Compound, Symmetry, Method, Remark, Bulk over shear modulus, Longitudinal sound speed [km/s], Transverse sound speed [km/s], Mean sound speed [km/s], Debye temperature [K], Minimum lattice thermal conductivity [W/(m K)]
Ir2CrV, P4/mmm, r2SCAN, "metallic, and in good metals electrons carry most of the heat", 1.84, 5.56, 3.12, 3.48, 433, 1.2
C3H6NNaO4, P21/c, r²SCAN+rVV10, -, 1.86, 4.91, 2.75, 3.06, 447, 1.4